DFT-PBEsol gives SnSi₆C₃Ge₄ (Cm, no. 8) a reflectance at 589 nm of 54.71 % and an extinction coefficient at 193 nm of 2.418.
DFT-PBEsol predicts that the silver bismuth oxide Ag₃BiO₆ (Cmmm, no. 65) has a volume of 13.3 Å³ per atom.
DFT (r2SCAN) predicts that monoclinic zirconia (P2₁/c, no. 14) (+6.75% shear, axes [100] and [010]) has an energy relative to the unstrained cell of 21.92 meV/atom and a shear stress of 8.690 GPa.
rev-vdW-DF2 predicts that Sb2Te3 (P-3m1) (+3% uniaxial strain along [1-100]) has an energy relative to the unstrained cell of 4.529 meV/atom and a uniaxial stress, positive in tension of 1.455 GPa.
MS1 gives the zirconium platinum silicide ZrPt₂Si₂ (I4/mmm, no. 139) a formation energy of -0.84 eV per atom.
HSE06+D3 gives CIN (Pmmn) a mean electron effective mass of 1.16 electron masses.
DFT (LDA) gives the Pt-Ni-Zn compound Pt₂NiZn (I4/mmm, no. 139) (FM) a net magnetic moment of 0.21 μB per atom.
DFT (r2SCAN) gives the manganese aluminum boride Mn₃Al₂B₂ (Cmmm, no. 65) (↑↓↑↓ spin stacking of (001) planes) (remark: doubtful: the cells may be in different spin or electronic states, so their differences needn't come from the stated change) an energy relative to the ferromagnetic start of -44.95 meV per Mn atom.
DFT-PBEsol predicts that Pb5S3Se2 (Immm) has a lattice constant a of 4.227 Å, a lattice constant b of 5.991 Å, a lattice constant c of 21.15 Å, a density of 7.998 g/cm³ and a mean distance to the nearest neighbour of 2.962 Å.
DFT-PBEsol gives SrBiFeNbO₆ (R3, no. 146) a volume of 12.8 Å³ per atom.
PBEsol+SOC predicts that the Mn-Ir compound MnIr₃ (Pm-3m, no. 221) has a density of states within about 0.2 eV of the Fermi level of 0.911 states/eV per atom, a largest spin moment on one atom of 2.340 μB and a largest orbital moment on one atom, in size of 0.120 μB.
PET-OMat-S (machine-learned potential) predicts that Nb6Si2BC (C2/m) has a bulk modulus of 206 GPa.
DFT (r2SCAN) gives the palladium sulfide Pd₃S (Cmcm, no. 63) a longest distance from S to its first shell of neighbours of 2.395 Å.
HSE06+D3 gives WMo2Se4Te2 (P3m1) (+3.6% uniaxial strain along [11-20], other dimensions held) a mean distance to the nearest neighbour of 2.570 Å, a shortest distance from Te to its first shell of neighbours of 2.666 Å and a longest distance from Te to its first shell of neighbours of 2.687 Å.
GW (G₀W₀@r2SCAN) predicts that Sn₂Ge₅Se₃Te₄ (Cm, no. 8) (under biaxial strain of +1% in the (100) plane) (remark: doubtful: the gap is so narrow that the bands may be crossed or inverted) has a computed band gap of 0.04 eV.
DFT (r2SCAN) gives Cs2InBr4Cl (I4mm) a volume of 40.7 Å³ per atom.